Calculated properties

Compound & Symmetry & System & Method & Result \\
\hline
orthorhombic Ag₅CuSn₂ & Pmm2, #25 & +3% (001) biaxial strain, out-of-plane dimension fixed & PBEsol & avg. NN distance rNN 2.901 angstrom; distance from silver to the closest atom in its first coordination shell 2.885 angstrom; longest Ag bond length in the first coordination shell 3.097 angstrom \\
orthorhombic Ba₃HfTi₂O₉ & Pmm2, #25 & biaxial ε∥ = +0.8%, (001) plane & r²SCAN & longest Hf bond length in the first coordination shell 2.124 angstrom; (001) out-of-plane strain -0.649 % \\